Calculated properties

| Crystal | Space group | Theory | Calculated direct band gap [eV] |
|---|---|---|---|
| Hf4TaNb3O18 | P1 | HSE | 4.41 |